Simulation summary

| compound | space group | system | theory | remark | result |
|---|---|---|---|---|---|
| tungsten disulphide (WS2) | P-6m2, no. 187 | S vacancy defect (VS), site 2g at 0 0 0.4 | r2SCAN+rVV10 with HSE06 band edges | further charges may be stable | transition level above valence band (0/-1) 1.32 eV; transition level below conduction band (0/-1) 0.36 eV |
| Zr3Se | Pnma, no. 62 | dilute Si solute | r2SCAN meta-GGA | it replaces Se | heat of solution at saturation 0.14 eV; change of volume 0.4 Å³ per solute atom |
| (10-1) NbMnCa2O6 surface | P21/c, no. 14 | top layer 2 O, then O | r2SCAN meta-GGA | - | surface energy 1.09 J/m2 |
| molybdenum mononitride (MoN) | P63/mmc, no. 194 | dilute Sn solute | r2SCAN meta-GGA | it replaces Mo; with a chemical potential of 0.0 eV for the replaced atom | heat of solution from its element 3.80 eV |
| (100) GaAuCa surface | Pnma, no. 62 | top layer Ca, then Ga | r2SCAN meta-GGA | - | outer atoms move out from slab middle (Ca) -0.23 Å |
| (010) Mo3KCsO10 surface | P-1, no. 2 | top layer K, then O | r2SCAN meta-GGA | - | surface energy 0.26 J/m2 |
| Cu2WO5 | C2/m | (10-1) surface, ending in O over O | r2SCAN meta-GGA | - | filled surface states above valence top 0.16 eV; tensile surface stress averaged over directions 0.0 N/m |
| Cd3HgSe4 | P-43m, no. 215 | Se interstitial (Se_i) | r2SCAN+rVV10 with HSE06 band edges | - | emission width at 300 K (electron capture at charge +1) 0.28 eV |
| zinc-blende boron nitride | - | C dopant on a N site adjacent to a C dopant on a N site (CN–CN) | HSE06 hybrid DFT | - | binding energy (positive if they attract) (Fermi level at the valence band's top) 0.77 eV; binding energy (positive if they attract) (Fermi level at mid-gap) -0.83 eV; binding energy (positive if they attract) (Fermi level at the conduction band's bottom) -0.83 eV; binding energy (positive if they attract) (between neutral defects) 1.30 eV |
| MnP-type zirconium monotelluride | Pnma, no. 62 | Te and Zr on each other's sites, charge: 0 | r2SCAN meta-GGA | - | energy to exchange two nearby atoms 6.15 eV |
| K2(OH)Br | P21/m | interstitial K | r2SCAN with HSE06 band edges | - | transition level above valence band (+1/0) 4.99 eV; transition level below conduction band (+1/0) 0.18 eV |
| (001) PdSr2 surface | Pnma, no. 62 | top layer Sr, then Pd, Sr and Sr | r2SCAN meta-GGA | - | outer atoms move out from slab middle (Sr) -0.38 Å |